{"compound": "W-doped Σ17(530)[001] symmetric tilt grain boundary in bcc Mo", "system": "areal solute density 1.15 atoms/nm²", "method": "RPBE", "remark": "the same calculation in r2SCAN missed its lab check; the solute's site lies off the boundary plane", "lowest segregation energy E_seg,min with respect to the most stable solute site in bulk Mo (negative if bound) [eV]": 0.03}